Computed values

[r2SCAN+U] rhombohedral AgNiCl3 in R3c: ΔH_f = -0.81 eV/atom
[DFT-r2SCAN] FeRhPtCu in P4mm: ΔH_f = -0.21 eV/atom
[DFT-r2SCAN] cubic Mn2NiZn in Fm-3m: ΔH_f = -0.19 eV/atom
[r2SCAN+U] monoclinic SrMnFe3O7 in Cc: ΔH_f = -2.02 eV/atom
[DFT-r2SCAN] Fe2Ga9 in I4/mmm: ΔH_f = 0.03 eV/atom
[r2SCAN+D3] rhombohedral PBr3Cl14 in R3: ΔH_f = -0.37 eV/atom
[DFT-PBE] cubic spinel CdV2O4: ΔH_f = -1.89 eV/atom
[DFT-PBE] half-Heusler HoPdBi: ΔH_f = -0.94 eV/atom
[DFT-r2SCAN] HfAuAl in R3m: ΔH_f = -0.58 eV/atom
[DFT-PBE] orthorhombic La2GaGe2 in Cmcm: ΔH_f = -0.77 eV/atom
[DFT-r2SCAN] hexagonal Li5Ni3N3 in P-62m: ΔH_f = -0.41 eV/atom
[r2SCAN+rVV10] trigonal manganese dihydride (MnH2) in P-3m1: ΔH_f = 0.01 eV/atom
[r2SCAN+rVV10] orthorhombic lanthanum dioxymonocyanamide (La2O2(CN2)) in Fmmm: ΔH_f = -2.29 eV/atom
[r2SCANh] monoclinic potassium hydrosulfide (KSH) in P2_1/m: ΔH_f = -0.92 eV/atom [lab value: KSH (R-3m): formation enthalpy -63.2 kcal/mol (298 K)]
[r2SCAN+rVV10] Rb3NbTe4 in I-43m: ΔH_f = -0.95 eV/atom
[DFT-r2SCAN] hexagonal TlNb6S8 in P-6: ΔH_f = -1.24 eV/atom